r2SCAN with a full core hole run on a-InGaZnO4 model prepared by cooling at 3 K/ps, O atom (of a hydroxyl; neighbours Ga at 1.88 Å (which has 4 O), Zn at 2.09 Å (4 O), Zn at 2.39 Å (4 O); H at 0.974 Å; 0.97 Å from the defect) at interstitial H (charge +1; as a hydroxyl; nearest metals Zn at 2.6 Å, Ga at 2.6 Å, Zn at 2.7 Å, In at 2.8 Å and In at 3.2 Å), 1 eV line broadening, absolute energy scale set by the measured peak of ZnO (remark: such values missed their lab check; a learned potential made the glass; includes a lasting rearrangement of the glass) finished: O K-edge absorption threshold (taken at a cross-section of 0.25 Mb) = 533.89 eV, center of mass of the O K-edge XAS spectrum between 528 and 548 eV = 539.44 eV, O K-edge XAS peak position (1st of 2 peaks) = 536.1 eV, O K-edge photoabsorption peak location (no. 2 of 2) = 540.7 eV
r2SCAN with a full core hole run on non-crystalline Ga-Zn oxide of metal composition Ga:Zn = 2:1, O atom (neighbours Ga at 1.79 Å (which has 4 O), Ga at 1.82 Å (4 O), Zn at 2.10 Å (5 O); 3.01 Å from the defect) at an O vacancy (charge +2; the missing O was bonded to 3 Ga; nearest metals Ga at 2.0 Å, Ga at 2.5 Å, Ga at 3.1 Å, Ga at 3.5 Å and Ga at 3.5 Å), 1 eV line broadening, absolute energy scale set by the measured peak of ZnO (remark: such values missed their lab check; a learned potential made the glass) finished: O K-edge absorption threshold (taken at a cross-section of 0.25 Mb) = 532.24 eV, center of mass of the O K-edge XAS spectrum between 528 and 548 eV = 538.59 eV, O K-edge XAS peak position (1st of 3 peaks) = 534.8 eV, O K-edge photoabsorption peak location (no. 2 of 3) = 539.3 eV, energy position of peak 3 of 3 in the O K-edge absorption spectrum = 545.0 eV
r2SCAN with half a core hole run on a-In–Ga–Zn–O with cation ratio In:Ga:Zn = 2:1:3, O atom (neighbours Ga at 1.89 Å (which has 5 O), Zn at 1.96 Å (4 O), Zn at 2.02 Å (4 O)), non-defective cell, melt-quench realization 1, spectrum broadened by 1 eV, photon energies calibrated using the experimental ZnO peak (remark: such values missed their lab check; a learned potential made the glass) finished: O K-edge absorption threshold (taken at a cross-section of 0.25 Mb) = 531.95 eV, center of mass of the O K-edge XAS spectrum between 528 and 548 eV = 538.60 eV, O K-edge XAS peak position (1st of 2 peaks) = 535.5 eV, O K-edge photoabsorption peak location (no. 2 of 2) = 543.9 eV
r2SCAN with a full core hole run on a-In–Ga–Zn–O with cation ratio In:Ga:Zn = 4:2:3, O atom (neighbours Ga at 1.82 Å (which has 4 O), In at 2.06 Å (5 O), Zn at 2.11 Å (5 O)), non-defective cell, melt-quench realization 6, spectrum broadened by 1 eV, photon energies calibrated using the experimental ZnO peak (remark: such values missed their lab check; a learned potential made the glass) finished: O K-edge absorption threshold (taken at a cross-section of 0.25 Mb) = 531.35 eV, center of mass of the O K-edge XAS spectrum between 528 and 548 eV = 538.61 eV, O K-edge XAS peak position (1st of 4 peaks) = 533.6 eV, O K-edge photoabsorption peak location (no. 2 of 4) = 535.5 eV, energy position of peak 3 of 4 in the O K-edge absorption spectrum = 537.8 eV, photon energy of the 4th of 4 absorption maxima at the oxygen K edge = 545.7 eV
LAK with a full core hole on r2SCAN geometries run on non-crystalline In-Ga oxide of metal composition In:Ga = 2:1, O atom (neighbours Ga at 1.89 Å (which has 6 O), In at 2.23 Å (6 O), In at 2.26 Å (6 O), In at 2.28 Å (4 O); 3.51 Å from the defect) at an O vacancy (charge 0; the missing O was bonded to 2 In and 2 Ga; nearest metals In at 1.7 Å, Ga at 1.7 Å, In at 2.1 Å, Ga at 2.9 Å and Ga at 3.6 Å), 1 eV line broadening, absolute energy scale set by the measured peak of ZnO (remark: such values missed their lab check; a learned potential made the glass; includes a lasting rearrangement of the glass) finished: O K-edge absorption threshold (taken at a cross-section of 0.25 Mb) = 531.74 eV, center of mass of the O K-edge XAS spectrum between 528 and 548 eV = 538.41 eV, O K-edge XAS peak position (1st of 3 peaks) = 533.9 eV, O K-edge photoabsorption peak location (no. 2 of 3) = 537.8 eV, energy position of peak 3 of 3 in the O K-edge absorption spectrum = 539.7 eV
r2SCAN with a full core hole run on non-crystalline In-Zn oxide of metal composition In:Zn = 1:3, O atom (neighbours Zn at 1.92 Å (which has 4 O), Zn at 1.95 Å (4 O), Zn at 2.02 Å (4 O), In at 2.15 Å (6 O)), non-defective cell, melt-quench realization 6, spectrum broadened by 1 eV, photon energies calibrated using the experimental ZnO peak (remark: such values missed their lab check; a learned potential made the glass) finished: O K-edge absorption threshold (taken at a cross-section of 0.25 Mb) = 532.05 eV, center of mass of the O K-edge XAS spectrum between 528 and 548 eV = 538.58 eV, O K-edge XAS peak position (1st of 3 peaks) = 534.6 eV, O K-edge photoabsorption peak location (no. 2 of 3) = 538.0 eV, energy position of peak 3 of 3 in the O K-edge absorption spectrum = 543.6 eV
LAK with a full core hole on r2SCAN geometries run on amorphous In-Ga-Zn oxide (In:Ga:Zn = 2:2:1), O atom (neighbours Ga at 1.86 Å (which has 4 O), Ga at 1.90 Å (5 O), In at 2.14 Å (6 O)), defect-free, quenched sample 6, 1 eV broadening, energy scale calibrated to ZnO's measured peak (remark: such values missed their lab check; a learned potential made the glass) finished: O K-edge absorption threshold (taken at a cross-section of 0.25 Mb) = 532.26 eV, center of mass of the O K-edge XAS spectrum between 528 and 548 eV = 538.78 eV, O K-edge XAS peak position (1st of 3 peaks) = 534.1 eV, O K-edge photoabsorption peak location (no. 2 of 3) = 537.5 eV, energy position of peak 3 of 3 in the O K-edge absorption spectrum = 545.4 eV
LAK with a full core hole on r2SCAN geometries run on non-crystalline Ga-Zn oxide of metal composition Ga:Zn = 1:1, O atom (neighbours Ga at 1.83 Å (which has 4 O), Zn at 1.91 Å (4 O), Zn at 1.94 Å (3 O); 3.03 Å from the defect) at an O vacancy (charge 0; the missing O was bonded to 1 Ga and 2 Zn; nearest metals Ga at 1.5 Å, Zn at 1.6 Å, Zn at 1.8 Å, Zn at 2.9 Å and Zn at 3.8 Å), 1 eV line broadening, absolute energy scale set by the measured peak of ZnO (remark: such values missed their lab check; a learned potential made the glass) finished: O K-edge absorption threshold (taken at a cross-section of 0.25 Mb) = 531.92 eV, center of mass of the O K-edge XAS spectrum between 528 and 548 eV = 538.40 eV, position of the only O K-edge absorption peak = 535.3 eV
r2SCAN with half a core hole run on non-crystalline In-Zn oxide of metal composition In:Zn = 1:5, O atom (neighbours Zn at 1.95 Å (which has 4 O), Zn at 1.96 Å (4 O), Zn at 1.96 Å (4 O), Zn at 2.01 Å (4 O)), non-defective cell, melt-quench realization 4, spectrum broadened by 1 eV, photon energies calibrated using the experimental ZnO peak (remark: such values missed their lab check; a learned potential made the glass) finished: O K-edge absorption threshold (taken at a cross-section of 0.25 Mb) = 532.03 eV, center of mass of the O K-edge XAS spectrum between 528 and 548 eV = 538.87 eV, O K-edge XAS peak position (1st of 4 peaks) = 535.9 eV, O K-edge photoabsorption peak location (no. 2 of 4) = 538.8 eV, energy position of peak 3 of 4 in the O K-edge absorption spectrum = 542.7 eV, photon energy of the 4th of 4 absorption maxima at the oxygen K edge = 546.0 eV
r2SCAN with a full core hole run on a-In–Ga–Zn–O with cation ratio In:Ga:Zn = 1:4:1, O atom (neighbours Ga at 1.85 Å (which has 4 O), Ga at 1.98 Å (5 O), In at 2.20 Å (6 O), Zn at 2.24 Å (5 O)), non-defective cell, melt-quench realization 3, spectrum broadened by 1 eV, photon energies calibrated using the experimental ZnO peak (remark: such values missed their lab check; a learned potential made the glass) finished: O K-edge absorption threshold (taken at a cross-section of 0.25 Mb) = 532.93 eV, center of mass of the O K-edge XAS spectrum between 528 and 548 eV = 538.47 eV, O K-edge XAS peak position (1st of 2 peaks) = 535.1 eV, O K-edge photoabsorption peak location (no. 2 of 2) = 546.6 eV
r2SCAN with half a core hole run on amorphous Ga2O3, O atom (neighbours Ga at 1.84 Å (which has 4 O), Ga at 1.87 Å (5 O), Ga at 2.06 Å (5 O)), defect-free, quenched sample 7, 1 eV broadening, energy scale calibrated to ZnO's measured peak (remark: such values missed their lab check; a learned potential made the glass) finished: O K-edge absorption threshold (taken at a cross-section of 0.25 Mb) = 532.53 eV, center of mass of the O K-edge XAS spectrum between 528 and 548 eV = 539.31 eV, position of the only O K-edge absorption peak = 539.4 eV
r2SCAN with half a core hole run on amorphous In-Ga oxide (In:Ga = 1:5), O atom (neighbours Ga at 1.78 Å (which has 5 O), Ga at 1.78 Å (4 O); 3.88 Å from the defect) at an O vacancy (charge 0; the missing O was bonded to 2 In and 2 Ga; nearest metals Ga at 1.0 Å, Ga at 2.2 Å, In at 2.2 Å, In at 2.8 Å and Ga at 3.2 Å), 1 eV broadening, energy scale calibrated to ZnO's measured peak (remark: such values missed their lab check; a learned potential made the glass) finished: O K-edge absorption threshold (taken at a cross-section of 0.25 Mb) = 532.13 eV, center of mass of the O K-edge XAS spectrum between 528 and 548 eV = 538.86 eV, O K-edge XAS peak position (1st of 3 peaks) = 534.4 eV, O K-edge photoabsorption peak location (no. 2 of 3) = 537.7 eV, energy position of peak 3 of 3 in the O K-edge absorption spectrum = 544.4 eV